With PET-OMAD-S (machine-learned potential), we obtain for ZrIr₂In (Fm-3m) (remark: without LO-TO splitting) a highest Γ-point phonon frequency of 186 cm^-1.

With r2SCAN, we obtain for PbHg₄Se₅ (Imm2) (remark: without LO-TO splitting) a highest Γ-point phonon frequency of 169 cm^-1.

Calculations on Y₂ScInN₄ (P4/mmm) ((001)-plane biaxial strain: -1%) with r2SCAN (remark: without LO-TO splitting) yield a highest Γ-point phonon frequency of 496 cm^-1.

With r2SCAN, we obtain for Ga₆P₃SbAs₂ (Cm) (remark: without LO-TO splitting) a highest Γ-point phonon frequency of 368 cm^-1.